Calculated properties

Mo_6 adsorbed on pristine β-Si3N4(0001), minimum-energy configuration found, non-reacted with the surface
functional: DFT (PBEsol)
remark: the same calculation in r2SCAN+rVV10 missed its lab check; an atom lies within the surface; includes a change of depth between the clusters; the program warned about an electronic state; a cluster reacted with the surface in this method; the surface is metastable, as it has a lower form; the flat form isn't level
fragmentation energy into adsorbed clusters of 4 and 2 atoms: -2.09 eV

Ge(100)-2×1 surface saturated with H–Ge–Ge–OH dimers, all oriented the same way within a row, surface Ge atom (bonded to 3 Ge, and to C of the adsorbate; 1.5 Å below the adsorbate-free surface's top heavy atom) beside reacted ZnEt2 (split into C2H6OZn (with OH from the slab, on O) and C2H5 (on Ge)), surface concentration Γ = 0.78 nm⁻²
functional: r2SCAN ΔSCF on r2SCAN+rVV10 geometries
remark: its lab check passed, but had no case like this; a 3p hole stands in for the 3d one; other products may be lower
Ge 3d5/2 binding energy (referenced to the vacuum level of the adsorbate-free surface, calibrated to one measured line): 33.92 eV
Ge 3d5/2 core-level shift with respect to the substrate line: 0.08 eV
initial-state Ge 3d5/2 chemical shift referenced to the substrate signal: -0.09 eV
core-hole screening contribution to the Ge 3d5/2 BE shift relative to the substrate signal: 0.17 eV

sinoite (disilicon dinitride oxide), boron–oxygen complex (B(Si)–O(N)), charge +1, spin 1/2, about C1 symmetry, nucleus: Si with 1 O at 1.61 Å and 3 N at 1.70 to 1.84 Å, 1.84 Å from the atom with the most spin
functional: r2SCAN on HSE06 geometries
remark: the isotropic part lacks core polarization
²⁹Si a_iso: 23.2 MHz
²⁹Si anisotropic HFCC A_aniso (A∥ = A_iso + 2A_aniso): 0.45 MHz

InAlP2 [P-4m2], Cu on Al's site
functional: r2SCAN with HSE06 band edges
remark: less sure for a partly filled d or f shell; this method missed its lab check
(-2/-1) thermodynamic transition level above the valence band edge: 1.14 eV
(-2/-1) thermodynamic transition level below the conduction band edge: 1.13 eV

one Ar atom on free-standing monolayer 1H-WSe2 lacking two Se atoms, one from each face and as near each other as possible
functional: r2SCAN+rVV10
remark: r2SCAN+rVV10 missed its lab check on the few such cases measured
adsorption energy E_ads in the physisorbed state (negative when bound): -0.153 eV

amorphous In-Ga oxide (In:Ga = 1:1), Ga atom (with a share of the trapped electrons; neighbours O at 1.89, 1.91 and 1.93 Å; nearest metal Ga at 2.58 Å; 1.56 Å from the defect) at an O vacancy holding one H (charge -1; as H on metal; the missing O was bonded to 1 In and 2 Ga; nearest metals Ga at 1.6 Å, Ga at 1.6 Å, In at 2.3 Å, In at 3.4 Å and Ga at 3.6 Å)
functional: LAK on r2SCAN geometries
remark: such values missed their lab check; a learned potential made the glass; metals trap two of the electrons, and in HSE06 such forms are almost never as stable as charge +1
gallium-71 quadrupolar coupling C_Q: 25.9 MHz
quadrupolar asymmetry: 0.62

wurtzite AlN [P63mc], Ge on Al's site next to Ti on Al's site, charge +1, spin 1/2, about Cs symmetry, nucleus: N with 3 Al at 1.87 to 1.90 Å and 1 Ti at 1.95 Å, 1.95 Å from the atom with the most spin, mean of 2 alike
functional: hybrid DFT (HSE06)
¹⁴N principal hyperfine coupling constant (smallest in magnitude): -1.85 MHz
¹⁴N principal hyperfine coupling constant (middle by magnitude): -2.85 MHz
A(¹⁴N) principal value (largest in magnitude): -3.50 MHz
core polarisation term of the ¹⁴N isotropic HFCC: 0.65 MHz

a-InGaZnO (In:Ga:Zn = 1:4:1), Ga atom (with a share of the trapped electrons; neighbours O at 1.88, 1.89 and 2.01 Å; nearest metal Ga at 2.43 Å; 1.48 Å from the defect) at an O vacancy (charge 0; the missing O was bonded to 3 Ga; nearest metals Ga at 1.5 Å, Ga at 1.6 Å, Ga at 2.6 Å, Ga at 3.5 Å and Zn at 3.5 Å)
functional: LAK on r2SCAN geometries
remark: such values missed their lab check; a learned potential made the glass; the sign means little, as η is near 1
gallium-71 quadrupolar coupling C_Q: -29.3 MHz
quadrupolar asymmetry: 0.99

HfS2 under PtSSe (Se-Pt-S from the bottom), AbC BaC-stacked bilayer, stacking sequence read from the bottom up, capital letters denote anions, lattice-matched by strain
functional: HSE06 on r2SCAN+rVV10 geometries
remark: not checked against measurements
calculated bandgap: 1.14 eV

hexagonal La2O3 [P-3m1], Hf on La's site next to a vacancy of O, in its lowest form at each charge
functional: DD-r2SCAN
remark: not checked against measurements
trace of the relaxation volume tensor for q = +3, EF at the VBM: -4.0 Å^3
V_rel (q = +3, EF = CBM): -2.5 Å^3
slope of defect formation energy vs. (001) biaxial tensile strain, charge state +3, Fermi level at VBM: 197 meV/%
strain derivative of the defect formation energy for uniaxial stress along [100] (tensile strain positive), charge state +3, EF at the VBM, minimum over defect orientations: 37 meV/%
formation energy change per unit tensile strain under [100] uniaxial stress, highest value over orientations, q = +3, EF at the valence band maximum: 39 meV/%

hexagonal cobalt [P6_3/mmc], under uniaxial tension along [10-11], all other stress components relaxed
functional: DFT (PBEsol)
remark: not checked against measurements
critical engineering strain εc at peak tensile stress: 7.5 %

wurtzite ZnO with 8.33% Cd on the cation sublattice, (0001) thin film, 0% epitaxial strain, one Zn44Cd4O48 SQS supercell, lowest unconstrained path found for ferroelectric switching of 48 f.u.
functional: HSE06 on r2SCAN+rVV10 geometries
remark: not checked against measurements
switching barrier Eb: 56.0 meV per formula unit

C2H6 bound to hydroxylated monoclinic HfO2(001), areal density of bridging OH 7.6/nm², molecular adsorbate, areal density 0.95 nm⁻²
functional: rev-vdW-DF2//r2SCAN+rVV10
remark: not checked against measurements
energy of adsorption, negative when adsorption is favorable: -0.25 eV

gas-phase dissociative ionization e⁻ + Ru(NMe2)3 → Ru(NMe2)2 + NMe2⁺ (rearranged) + 2 e⁻
functional: B2GP-PLYP-D3(BJ)//ωB97X-D3(BJ)
remark: not checked against measurements
thermochemical threshold at 0 K: 8.91 eV

TiAlN2 [I41/amd], Cd on N's site, an ordered alloy
functional: DFT (r2SCAN)
Cd Bader charge: -0.87 e
Cd magnetic moment: 0 μ_B
relaxation volume: 19.6 Å^3
nearest Cd–Al separation: 2.35 angstrom
nearest Cd–Ti separation: 2.35 angstrom
nearest Cd–N separation: 2.88 angstrom

a-Ga2O3, Ga atom (neighbours O at 1.78, 1.80, 1.87 and 1.90 Å; nearest metal Ga at 2.99 Å; 2.41 Å from the defect) at interstitial H (charge +1; as a hydroxyl; nearest metals Ga at 2.4 Å, Ga at 2.4 Å, Ga at 2.8 Å, Ga at 3.0 Å and Ga at 3.3 Å)
functional: LAK on r2SCAN geometries
remark: such values missed their lab check; a learned potential made the glass
gallium-71 quadrupolar coupling C_Q: 24.6 MHz
quadrupolar asymmetry: 0.64

substitutional Cl on a Ti site at the C54 TiSi2(001)/N-terminated TiN(111) coincidence interface, area per solute 1.38 nm², commensurate at 7:19 surface cells, twist angle of 4.2°, in-plane strains of -3.1% and -3.6% in TiN, lattice axes labelled a < b < c
functional: DFT (r2SCAN)
remark: not checked against measurements; an idealized interface, with no sites tried inside the TiN; the fracture surfaces are metastable; a lower, rearranged form isn't counted; may depend strongly on the coverage; the host has moments that may be an artifact; the conductor would break within itself first
energy to move a solute from a substitutional site in bulk TiSi2 to the TiSi2 fracture surface (negative if bound): -7.28 eV

gaseous MnBr(CO)5, name: bromopentacarbonylmanganese
functional: binary-encounter-Bethe (BEB) theory on G0W0 levels//ωB97X-D3(BJ)
remark: not checked against measurements
total electron-impact ionization cross section at 70 eV: 22.0 Å²
total electron-impact ionization cross section at 100 eV: 22.4 Å²
total electron-impact ionization cross section at 200 eV: 19.1 Å²
total electron-impact ionization cross section at 500 eV: 11.9 Å²
total electron-impact ionization cross section at 1000 eV: 7.40 Å²

α-cristobalite SiO2(101) with 2.4 OSiMe3 and 2.4 OH per nm², C atom (in C5H5F3O2; bonded to 3 H and C) of reacted trifluoroacetylacetone (enol) (turned into C6H8F3O2 (with CH3 from the slab, on Si)), coverage 0.61 per nm²
functional: r2SCAN ΔSCF on r2SCAN+rVV10 geometries
remark: not checked against measurements; one of several forms of this termination; other products may be lower
core-level C 1s binding-energy shift (relative to C bonded to 3 H and C in gaseous Htfac): -1.55 eV
initial-state part of the C 1s shift (relative to C bonded to 3 H and C in gaseous Htfac): -0.99 eV
final-state (screening) part of the C 1s shift (relative to C bonded to 3 H and C in gaseous Htfac): -0.56 eV

Nb at the Σ3 (112)[1-10] symmetric tilt grain boundary in fcc Rh, one solute atom per 0.71 nm²
functional: DFT (PBEsol)
remark: the same calculation in r2SCAN missed its lab check
segregation energy at the preferred site with respect to the substitutional position in bulk Rh (negative = exothermic): 0.03 eV

a-Al2O3 functionalized with OH at 7.2 groups/nm², C atom (in a molecule with no bond to the surface; bonded to 2 H, C and Ru; one of 2 alike) of intact adsorbed (2,4-dimethylpentadienyl)(ethylcyclopentadienyl)ruthenium, surface concentration Γ = 0.90 nm⁻²
functional: HSE06 ΔSCF on r2SCAN+rVV10 geometries
remark: its lab check passed, but had no case like this; one small patch, and a learned potential made the glass; the surface is metastable, as it has a lower form
C 1s binding energy (referenced to the vacuum level of the adsorbate-free surface, calibrated to one measured line): 288.84 eV

hydrogen interstitial (H_i) in a-In-Al-Zn-O with In:Al:Zn = 3:1:2, N = 154 atoms, sample 3, EF − E_CBM = 0, with respect to ½H2
functional: hybrid DFT (HSE06)
remark: a learned potential made the glass; the activation energy is too high, to judge by measurements on In-Ga-Zn oxides
E_form,min + E_mig (long-range), charge +1: 0.28 eV

gas-phase dissociation InMe(OSiMe3) → InMe + OSiMe3
functional: CCSD(T)//ωB97X-D3(BJ)
remark: not checked against measurements
bond dissociation energy (BDE) at 0 K: 2.74 eV

InF3(01-12), reaction In(CF3COO)3* → In vacancy + In(CF3COO)3(g) at a top In atom (originally bonded to 6 F), 1.17 nm² cell
functional: rev-vdW-DF2//r2SCAN+rVV10
remark: not checked against measurements; a state may be metastable
energy cost of releasing the etch product from the surface into the gas phase: 3.24 eV

bare Ir(111), ordered monolayer of the phosphonic acid C11H26NO3P (R-PO(OH)2 → RPO3H* + ½ H2, R = 11-aminoundecyl), 4.49 molecules per nm², 2 per cell
functional: optB88-vdW on rev-vdW-DF2 geometries
remark: not checked against measurements; a thicker slab probably binds a little more strongly
energy change per molecule on reaction of the gas with the uncoated surface (negative if energy is released): -2.71 eV

cubic zirconium nitride [Fm-3m], biaxial tension, εxx = εyy, σzz = 0, z ⊥ (110)
functional: DFT (r2SCAN)
remark: past the first instability in r2SCAN
d(Zr–N) of the most stretched bond at biaxial strain ε = 10%: 2.522 angstrom
d(Zr–N) of the most stretched bond at biaxial strain ε = 12%: 2.568 angstrom
d(Zr–N) of the most stretched bond at biaxial strain ε = 14%: 2.614 angstrom
d(Zr–N) of the most stretched bond at biaxial strain ε = 16%: 2.660 angstrom
d(Zr–N) of the most stretched bond at biaxial strain ε = 18%: 2.706 angstrom
d(Zr–N) of the most stretched bond at biaxial strain ε = 20%: 2.752 angstrom

C2 adsorbed on Mo(321) precovered with 18.9 O per nm², 1.11 nm² cell
functional: optB88-vdW//rev-vdW-DF2
remark: the same calculation in rev-vdW-DF2 missed its lab check on clean surfaces; the surface itself rearranges; the layer rearranges into a higher form than its reference, and a lower one may exist; an adsorbed state may be short-lived; the layer has a lower arrangement that the search missed; may include a further rebuilding of the surface
formation energy referenced to gas-phase CH4 and H2: 5.25 eV
adsorption energy penalty vs. the clean surface (positive = weaker binding): 3.50 eV

a-InGaZnO (In:Ga:Zn = 1:2:1), O atom (bonded to 1 In and 2 Ga; 2.94 Å from the defect) at an O vacancy holding one H (charge -1; as H on metal; the missing O was bonded to 2 Ga and 1 Zn; nearest metals Ga at 1.4 Å, Ga at 2.1 Å, Zn at 2.6 Å, Ga at 2.9 Å and Ga at 3.1 Å)
functional: LAK on r2SCAN geometries
remark: such values missed their lab check; a learned potential made the glass; it may ionize in a larger cell; metals trap two of the electrons, and in HSE06 such forms are almost never as stable as charge +1
¹⁷O quadrupolar coupling constant C_Q: 5.34 MHz

cubic silicon carbide [F-43m], C primary knock-on atom (PKA), PKA coordinated by 4 Si, 184-atom supercell, 0 K, recoil direction [-0.2 -1 -0.57], 29° from the direction to a bonded neighbor, impact parameter 0.9 Å with the Si atom 1.6 Å ahead, single trajectory, PKA energy 35.7 eV
functional: RPBE on r2SCAN geometries
remark: not checked against measurements
stored energy E_stored of the displacement damage after structural relaxation: 5.94 eV

near-interfacial oxygen vacancy in the HfO2/GaN(0001) system, 1.5 Å inside the a-HfO2 layer, measured from interface 2 with the N-face (000-1) of GaN, site bonded to 3 Hf atoms
functional: hybrid DFT (HSE06)
remark: one site in one model
integrated spin density in charge state -2: 0.00 μ_B
smallest Hf-Hf interatomic distance across the vacant site (charge state -2): 2.92 angstrom
largest local magnetic moment by Hirshfeld analysis, on Hf, charge state -2: 0.13 μ_B

a-Ga-Zn-O (cation ratio Ga:Zn = 1:2), Zn atom (neighbours O at 1.92, 1.94 and 2.27 Å; H at 1.58 Å; nearest metal Zn at 2.73 Å; 1.58 Å from the defect) at interstitial H (charge -1; as H on metal; nearest metals Zn at 1.6 Å, Zn at 2.0 Å, Zn at 2.7 Å, Zn at 2.9 Å and Zn at 3.0 Å)
functional: DFT (r2SCAN)
remark: not checked against measurements; a learned potential made the glass; usually not the lowest form at this charge; includes a lasting rearrangement of the glass; without the cell's charged background, about 0.2 eV higher per unit of positive charge; with the core hole its sign may differ
ΔEB(Zn 1s, initial state) with respect to the pristine-film Zn average: 0.82 eV
initial-state chemical shift of the Zn 1s XPS binding energy from the same atom's defect-free value: 0.78 eV

a-Ga-Zn-O (cation ratio Ga:Zn = 5:1), Ga atom (with a share of the trapped electrons; neighbours O at 1.86, 1.90 and 1.94 Å; nearest metal Ga at 2.46 Å; 1.56 Å from the defect) at an O vacancy (charge 0; the missing O was bonded to 3 Ga and 1 Zn; nearest metals Ga at 1.6 Å, Ga at 1.8 Å, Ga at 2.1 Å, Zn at 2.7 Å and Ga at 3.5 Å)
functional: LAK on r2SCAN geometries
remark: such values missed their lab check; a learned potential made the glass
gallium-71 quadrupolar coupling C_Q: -19.1 MHz
quadrupolar asymmetry: 0.57